Calculated properties

Crystal  Symmetry  Method  Heat of formation [eV per atom]
Cd3AgRb4F12  No. 229  r2SCAN  -2.53